When SiHCl2 adsorbed on Si-terminated PtSi(011) (axes b < a < c) precovered with 4.4 PF3 per nm² (surface cell area 1.58 nm²) is calculated with rev-vdW-DF2 (remark: the surface itself rearranges; the layer rearranges into a higher form than its reference, and a lower one may exist; an adsorbed state may be short-lived; the layer has a lower arrangement that the search missed; the search may have missed a lower arrangement of the layer), the shortest adsorbate-surface Si-Si bond length is 2.35 Å, the longest intra-adsorbate Cl-Si bond length is 2.08 Å and the silicon–hydrogen bond length in the adsorbate is 1.48 Å.
We ran rev-vdW-DF2 on SiH3 adsorbed on (111)-oriented, Ni/Si-terminated NiSi after prior adsorption of 2.6 PF3 per nm² (surface cell area 1.16 nm²) and found that its shortest adsorbate-surface Si-Si bond length is 2.37 Å and its longest intra-adsorbate Si-H bond length is 1.50 Å.
We ran rev-vdW-DF2 on SiFI3 adsorbed on Si-terminated HfSi(210) (axes b < c < a) (remark: an adsorbate has partly split; some starts fell apart, so it may be short-lived) and found that its shortest adsorbate-surface Si-Si bond length is 2.78 Å, its d_min(I–Hf), adsorbate I to surface Hf is 2.84 Å, its fluorine–silicon bond length in the adsorbate is 1.63 Å and its longest intra-adsorbate Si-I bond length is 3.04 Å.
We ran rev-vdW-DF2 on SiF3 adsorbed on Si-terminated IrSi(011) (axes b < a < c) precovered with 15.3 Si per nm² (surface cell area 1.57 nm²) (remark: the surface itself rearranges; the layer is metastable) and found that its shortest adsorbate-surface Si-Si bond length is 2.33 Å and its longest intra-adsorbate F-Si bond length is 1.60 Å.
When adsorbed SiF on tetragonal WSi2(112) (Si termination, 12.1 O/nm² preadsorbed) (surface cell area 1.24 nm²) is calculated with rev-vdW-DF2 (remark: the surface itself rearranges; the layer rearranges into a higher form than its reference, and a lower one may exist; an adsorbed state may be short-lived; may include a further rebuilding of the surface), the shortest adsorbate-surface Si-Si bond length is 2.36 Å, the d_min(Si–W), adsorbate Si to surface W is 2.56 Å and the fluorine–silicon bond length in the adsorbate is 1.62 Å.